Computed values

[r²SCAN] As2BiLa6P3 [C2/m], neutral bismuth self-interstitial (Bi(i)), supercell of 36 atoms: maximum change in position of a host atom = 2.474 angstrom
[PBEsol+D3(BJ)] orthorhombic SiP2 [Pnma], sheet, 3 layers: conduction band minimum below the vacuum level = 4.33 eV
[PET-MAD-S 1.6 (machine-learned potential)] BaCuSn [P4/nmm], lanthanum replacing barium (LaBa), substituted fraction x = 1/8: substitution energy = -0.66 eV
[GGA-PBEsol] BiIn [P4/nmm], (1 0 1) slab, 10.4 Å thick: E_surf = 0.39 J/m^2
[HSE] MgO8Sc4Zn [R3m]: computed largest Eg near the Fermi energy = 5.736 eV, computed energy gap between occupied and unoccupied states = 5.736 eV
[GGA-PBEsol] Ba2O4Sc [I4/mmm]: average DOS within approximately ±0.2 eV of the Fermi level = 1.111 states/eV per atom
[r²SCAN] CaYSe2F [P4/nmm], (100) surface, 7.9 Å film: conduction band minimum below the vacuum level = 3.71 eV
[SCAN+rVV10] In2Ru [P4/mmm], neutral indium self-interstitial (In(i)), in the indium-rich limit, using a cell of 24 atoms (remark: doubtful: it includes the strain energy of another functional's geometry): E_f = 1.72 eV
[DFT-LDA] Se6Sn2Te [C2/m], 2D form, 2-layer: computed direct gap Eg,dir = 1.041 eV
[PET-OMat-S (machine-learned potential)] C49 Si2Ti [Cmcm], (1 1 0) slab, 17.0 Å thick: E_surf = 1.81 J/m^2
[BEEF-vdW] Au2Ba2Sn [Immm], (0 1 0) slab, 9.6 Å thick: E_vac − EF = 3.49 eV
[optB88-vdW] Ca5Ir3O12 [P-62m]: computed Eg = 0.00 eV